| Formula | Theory | Remark | Activation barrier relative to the adsorbed reactant [eV] |
|---|---|---|---|
| decomposition of adsorbed CH2CC to adsorbed CH2 and adsorbed C2 on the Mo(111) surface | RPBE//rev-vdW-DF2 | - | 0.96 |
| the reaction CH2CCHC* → CHCCHC* + H* on Ru(0001) | optB88-vdW//rev-vdW-DF2 | the same calculation in rev-vdW-DF2 missed its lab check | 0.54 |